Calculated properties

r²SCAN+rVV10 predicts that GdB [R-3m] has an IP of the freestanding monolayer of 3.68 eV, a vacuum level offset ΔE_vac between the two sides of an isolated layer of 0.00 eV, a computed bulk-to-monolayer band-gap widening of 0.00 eV, a net sheet magnetisation of a free-standing layer of 170.8 μB per nm² and an E_exf per unit area of 113.6 meV Å⁻².
r²SCAN+rVV10 predicts that triclinic InSn2Ge4Te8 [#2] has an IP of the freestanding monolayer of 4.88 eV, a vacuum level offset ΔE_vac between the two sides of an isolated layer of 0.00 eV, a computed bulk-to-monolayer band-gap widening of 0.00 eV, a net sheet magnetisation of a free-standing layer of 0 μB per nm² and an E_exf per unit area of 20.7 meV Å⁻².